the reaction Rh(CH2CHCH2)3* + O* → Rh(CH2CHCH2)2* + CH2CHCH2O* on Rh(111) precovered with 10.2 O per nm², 1.57 nm² cell by harmonic transition-state theory on RPBE//rev-vdW-DF2 (remark: only an estimate, as no saddle converged; may be too fast, as any rise to the separated fragments isn't counted) => log10 k_fwd (s⁻¹ per site, unit coverages) at 200 °C 5.7, log10 k_fwd (s⁻¹ per site, unit coverages) at 300 °C 7.0, log10 k_fwd (s⁻¹ per site, unit coverages) at 400 °C 8.0
CaTiO3 perovskite, (001) film at +2% biaxial strain, space group Pmn21, pseudocubic axes a ≤ b by GGA-PBEsol (remark: not checked against measurements; the cell is polar, so this may be a frozen ferroelectric's response) => P_ionic from formal oxidation states 20.4 μC cm⁻²
amorphous phase of In-Ga-Zn-O with 2:1:2 cation stoichiometry, Zn atom (bonded to 4 O; 3.40 Å from the defect) at an O vacancy (charge 0; the missing O was bonded to 1 In and 2 Ga; nearest metals Ga at 1.2 Å, In at 1.9 Å, Ga at 2.1 Å, Ga at 3.3 Å and Zn at 3.4 Å) by r²SCAN (remark: such values missed their lab check; a learned potential made the glass; it may ionize in a larger cell) => ⁶⁷Zn C_Q -22.9 MHz, EFG asymmetry parameter η 0.50
anatase cell of 24 TiO2 units in which yttrium replaces 2 of the titanium atoms and 1 oxygen atom is missing, relaxed to zero stress, lowest-energy configuration sampled by LDA (remark: the same calculation in r2SCAN+rVV10 missed its lab check; the rutile cell can't hold a distortion that may lower it; these methods wrongly put other TiO2 phases below rutile) => total energy with respect to the rutile phase -43.7 meV per formula unit
H2O2-mediated Ga–O bond scission in the Ga2O3 model cluster Ga(OH)2(H2O)-OGa(OH)2(H2O) in water without cleavage of the etchant's O–O bond, 3 added explicit waters, c(etchant) = 1 mol/L, via initial addition of the new group to the metal by LC-ωPBE-D3(BJ)/SMD//B3LYP-D4 (remark: this method missed its lab check; includes the metal's uptake of water; the metal may hold too few waters; forms with a further bridge, which can be much lower, were left out) => Gibbs free energy of the reactant complex relative to the separated reactants at 25 °C -1.3 kJ mol⁻¹, Gibbs free energy of the first intermediate (bond intact, new non-water ligand on the metal) relative to the separated reactants at 25 °C 20.1 kJ mol⁻¹, ΔG(IM2) relative to isolated reactants (bond unbroken, new metal-bound group other than H₂O, T = 25 °C) 3.4 kJ mol⁻¹, Gibbs free energy of TS3 (Ga-O bond cleavage) relative to the separated reactants at 25 °C 39.3 kJ mol⁻¹, Gibbs energy ΔG of the post-reactive complex relative to the reactants at infinite separation (25 °C) 18.8 kJ mol⁻¹
slab model of the tetragonal HfO2 (100) surface (P42/nmc, free-standing, 8 cation layers), indexed with a = 3.6 Å, b = 3.6 Å, c = 5.2 Å, clean slab biaxially strained by -1.5% by r²SCAN on r²SCAN+rVV10 geometries (remark: not checked against measurements) => E_bulk(parent crystal, same strain) − E_bulk(monoclinic P21/c, unstrained) 169.8 meV per cation
amorphous Si3N4, surface groups: 4.3 NH2/nm² + 4.3 NH/nm², reaction MoOF4 → MoOF3* + F* at a full inhibitor layer of acetic acid (bound by AcOH + NH2* → C2H3O2* + NH3; 4.3 per nm²), less one molecule per cell,, supercell area 1.16 nm², p_gas = 10 Pa by transition-state theory on optB88-vdW//r²SCAN+rVV10 (remark: not checked against measurements; from a constrained structure, not a true saddle; its edge-sharing tetrahedra may be unusually reactive; one patch of a glass that a learned potential made; the slab has a lower form; the true top may be higher; with estimated vibrations) => base-10 logarithm of the unimolecular rate constant from the adsorbed state in s⁻¹ at 400 °C 4.7
clean (110) facet of W, reaction Mo(C6H6)2 → C12H11Mo* + H* (by C-H scission) at a full inhibitor layer of butanethiol (bound by BuSH → C4H9* + S* + ½ H2; 2.7 per nm²), less one molecule per cell,, supercell area 1.48 nm², p_gas = 10 Pa by transition-state theory on r²SCAN+rVV10 (remark: not checked against measurements; a by-product's leaving isn't counted; a higher saddle may lie on the way; a spectator ligand has slipped on or left its metal; a structure isn't fully relaxed; an unconfirmed saddle; assumes that the H is carried off; other bonds change too; the inhibitors move aside, over an unknown barrier; with estimated vibrations) => common logarithm of the net per-site reaction rate in s⁻¹ at 150 °C, competition from other reactions ignored 4.2, common logarithm of the net per-site reaction rate in s⁻¹ at 250 °C, competition from other reactions ignored 4.2, common logarithm of the net per-site reaction rate in s⁻¹ at 350 °C, competition from other reactions ignored 4.1
amorphous phase of In-Ga-Zn-O with 1:1:2 cation stoichiometry, In atom (bonded to 5 O at 2.10 to 2.25 Å), quenched structure 1, no defects by r²SCAN (remark: such values missed their lab check, which had only other elements; a learned potential made the glass; the sign means little, as η is near 1) => C_Q (e²qQ/h) of ¹¹⁵In 212 MHz, EFG asymmetry parameter η 0.92
Al3Zr (No. 139), chemical (antisite) disorder, D0_23 structure, long-range order parameter S = 0.90 (1 = ordered, 0 = random) by r²SCAN on PBEsol geometries => estimated relative weight of Zr states in the Fermi-level PDOS 74 %, estimated relative weight of Al states in the Fermi-level PDOS 26 %
Si(100) slab with F surface coverage of 10.2 atoms per square nanometre, built from the bare p(2×2) surface with buckled dimers, 1.18 nm² surface cell by HSE06//r²SCAN+rVV10 (remark: a rebuilt layer, which a real surface needn't reach; r2SCAN+rVV10 missed its lab check on level shifts) => highest occupied energy level of the slab with respect to vacuum -7.10 eV, lowest empty electronic level of the slab, measured from vacuum -5.39 eV
gas-phase electron-impact dissociative ionization SnCl2(C2H4) + e⁻ → Cl⁺ + SnCl(C2H4) + 2e⁻ by PBE0-D3(BJ)//ωB97X-D3(BJ) (remark: not checked against measurements) => thermochemical threshold at 0 K 16.63 eV
polar orthorhombic (Pca21) Hf0.5Zr0.5O2 with Mn on 6.25% of the cation sites and compensating vacancies on 3.12% of the O sites, zero pressure, single Hf15Zr15Mn2O62 SQS realization, uniform (no nucleation or domain walls) switching via Pbcm with through-plane O displacement past the cations by r²SCAN (remark: not checked against measurements) => energy barrier to polarisation reversal, ΔEb 148.2 meV per formula unit, end-point energy difference of the switching path (final minus initial) at fixed dopant arrangement 1.6 meV per formula unit, c-axis spontaneous polarization, half the polarization change on switching 65.5 μC cm⁻²
short-circuited NiSi2(110)/wurtzite AlN(0001)/NiSi2(110) capacitor, 8 cation layers in the film, NiSi2 (CaF2 prototype) strained to the film's in-plane lattice, sharp-interface monodomain model by PBEsol on r²SCAN+rVV10 geometries (remark: the same calculation in r2SCAN+rVV10 missed its lab check; an electrode reconstructed; includes any change in the interface's bonding) => change in electron Schottky barrier height on polarization reversal (P away from minus toward the electrode) -0.59 eV
zinc-blende Si0.5Ge0.5, C in an interstitial position, ordered compound, not a random alloy, M_tot(q = +1) = 1 μB, M_tot(q = 0) = 0 μB by r²SCAN (remark: such barriers missed their lab check, and real ones can be far lower) => classical electron-capture energy barrier from the crossing of the configuration-coordinate curves, initial charge +1 0.92 eV, Marcus electron-capture barrier, q = +1 0.95 eV, Marcus barrier for hole capture in charge state 0 0.00 eV
amorphous SiO2 with 4.1 OH/nm², reaction O-H* + TiCl4 → O-TiCl3* + HCl at a full inhibitor layer of bis(dimethylamino)dimethylsilane (bound by SiMe2(NMe2)2 + H* → SiC4H12N* + C2H7N; 2.1 per nm²), less one molecule per cell,, 1.45 nm² supercell by r²SCAN+rVV10 (remark: not checked against measurements; one patch of a glass that a learned potential made; the reference layer relaxed to a lower form; the slab has a lower form) => reaction energy before product desorption, relative to the separated reactants -0.15 eV, net reaction energy with reactants and products at infinite separation 0.14 eV
surplus Ru atom in BPSG with three B and two P atoms per 14 Si atoms, EF = (E_VBM + E_CBM)/2 by r²SCAN+rVV10 on r²SCAN geometries (remark: not checked against measurements; the glass is a bond-switching model) => lowest-energy charge state 1 e
orthorhombic Hf0.5Zr0.5O2(100) on amorphous SiO2, Hf atom (bonded to 6 O at 1.97 to 2.30 Å; 2.1 Å from the defect's centre; 4.0 Å into the orthorhombic Hf0.5Zr0.5O2 from the interface) at an O vacancy (charge 0; 5.7 Å into the orthorhombic Hf0.5Zr0.5O2 from the interface) in a stack by PBEsol ΔSCF on HSE06 geometries (remark: atoms' shifts narrowly missed their lab check; one small model of the interface; the alloy is an ordered stand-in; the frozen core made Hf's shifts 21% too large in test molecules) => Hf 4f core-level shift relative to the same atom in the defect-free structure -0.48 eV, Hf 4f binding-energy shift excluding final-state screening, vs. the same atom with no defect -0.16 eV, final-state relaxation contribution to the Hf 4f BE shift vs. the same atom with no defect -0.32 eV
O vacancy capturing one H in amorphous In-Zn-O (In:Zn = 1:5), Fermi level at the conduction-band minimum, relative to ½O2 and ½H2 by HSE06 (relaxed in HSE06) (remark: a learned potential made the glass; not checked against measurements) => SD of E_form over sites (charge state +1) 0.34 eV
CdTiO3 perovskite, stress-free, space group Pna21, pseudocubic axes a ≤ b ≤ c by GGA-PBEsol => lattice constant a 3.781 Å, unit-cell edge length b 3.781 Å, cell length c 3.824 Å, V/Z 54.64 Å³
gas-phase dissociative electron attachment e⁻ + Ga(OEt) → Ga + OEt⁻ by PBE0-D3(BJ)//ωB97X-D3(BJ) (remark: not checked against measurements) => thermochemical threshold at 0 K 2.41 eV
S_Ni substitutional defect at the Σ9 (221)[1-10] symmetric tilt GB in NiAl (CsCl type), X_Ni substitutional at the GB, distance to GB plane 2.1 Å, one X atom per 0.74 nm² by r²SCAN (remark: not checked against measurements) => bulk-to-segregation-site energy difference for the solute, substitutional in bulk NiAl as reference (negative = exothermic segregation) -1.26 eV
an O dangling bond (backed by one Si) near the interface of SiO2 on Si0.75Ge0.25(001) strained to Si, 5.3 Å into the amorphous SiO2 from interface 1, total charge 0, reaction: O-H + H′2 → O-H′ + HH′ by HISS (remark: one path at one site in one model; the reactants have a lower arrangement; the products have a lower arrangement; the same calculation in HSE06 missed its lab check) => ΔE_rxn -0.08 eV
the reaction NH3* + Cl* → NH2* + HCl* on Ni/Si-terminated NiSi(010) (axes b < a < c) by harmonic transition-state theory on r²SCAN+rVV10//rev-vdW-DF2 (remark: the same calculation in rev-vdW-DF2 missed its lab check on barriers) => lg(k_rev/s⁻¹) at 300 °C, site-normalised, unit coverages 12.7
a-InZnO (In:Zn = 1:1), O atom (of those within 4 Å) whose 1s level changes most at an O vacancy (charge 0) by LAK on r²SCAN geometries (remark: such values missed their lab check; a learned potential made the glass; some sites may ionize in a larger cell; some sites aren't minima in HSE06; some sites include a lasting rearrangement of the glass) => ¹⁷O C_Q magnitude (mean of 15 sites) 2.37 MHz, min abs(C_Q) of ¹⁷O over 15 sites 1.08 MHz, greatest magnitude of C_Q = e²qQ/h for ¹⁷O among 15 sites 3.28 MHz, standard deviation (1σ) of the magnitude of the ¹⁷O quadrupolar coupling constant C_Q over 15 sites 0.70 MHz, mean magnitude of the ¹⁷O quadrupolar coupling constant C_Q over the 5 sites coordinated by 2 In and 2 Zn 2.61 MHz, mean magnitude of the ¹⁷O quadrupolar coupling constant C_Q over the 5 sites coordinated by 1 In and 3 Zn 1.93 MHz
bare C54-TiSi2(001), Al atom (bonded to 3 C, and to Si and Ti of the surface) of intact adsorbed AlEt3, coverage 0.64 per nm² by RPBE ΔSCF on r²SCAN+rVV10 geometries (remark: not checked against measurements; the thin slab distorts; the surface is metastable, as it has a lower form) => core-level Al 2p3/2 binding-energy shift (relative to Al bonded to 3 C in gaseous AlEt3, after adding the adsorbate-free surface's work function) -2.78 eV
the reaction NbI5(g) + 13/2 SiH3Cl(g) → NbSi2(s) + 5/4 SiI4(g) + 13/4 SiH2Cl2(g) + 13/2 H2(g) by r²SCAN+rVV10//rev-vdW-DF2 (remark: this method missed its lab check, putting depositions too far uphill) => ΔE_elec of reaction -2.24 eV, reaction Gibbs energy at 200 °C with all gaseous species at partial pressures of 1 bar -3.94 eV, reaction Gibbs energy at 300 °C with all gaseous species at partial pressures of 1 bar -4.25 eV, reaction Gibbs energy at 400 °C with all gaseous species at partial pressures of 1 bar -4.57 eV
a-InZnO (In:Zn = 2:1), O atom (bonded to 4 In; 3.07 Å from the defect) at an O vacancy (charge +2; the missing O was bonded to 4 In; nearest metals In at 2.0 Å, In at 2.1 Å, In at 2.3 Å, In at 2.6 Å and In at 3.4 Å) by HSE06 on r²SCAN geometries (remark: such values missed their lab check; a learned potential made the glass) => C_Q (e²qQ/h) of ¹⁷O -2.58 MHz
gas-phase reaction WOI2 → WOI + I by r²SCAN-D4//PBE0-D3(BJ) (remark: not checked against measurements) => enthalpy of reaction at 298 K 322.5 kJ mol⁻¹
YSi (No. 63), vacancies created by randomly removing Si atoms, Si-site fraction 12%, overall site fraction 6.2/100 by GGA-PBEsol => typical nearest-neighbour Si–Si separation 2.48 Å, typical distance d(Si–Y) to the closest Y atom 2.91 Å, typical nearest-neighbour Y–Y separation 3.51 Å
gaseous RhCl(OH)⁻, triplet, anion of: chloro(hydroxo)rhodium by PBE0-D3(BJ)//ωB97X-D3(BJ) (remark: the singlet is spin-contaminated, so the true gap is probably about twice this) => ΔE(triplet → singlet) excluding zero-point energy 0.32 eV
S + Pd system (two neutral atoms in free space), pair energy minus the sum of the isolated-atom energies, lowest state found by scalar-relativistic PBE0 (remark: not checked against measurements) => energy relative to the separated atoms at R = 0.25 Å 7910.8 eV, energy relative to the separated atoms at R = 0.3 Å 5245.6 eV, energy relative to the separated atoms at R = 0.35 Å 3645.4 eV, energy relative to the separated atoms at R = 0.4 Å 2547.4 eV, energy relative to the separated atoms at R = 0.45 Å 1822.1 eV, energy relative to the separated atoms at R = 0.5 Å 1338.5 eV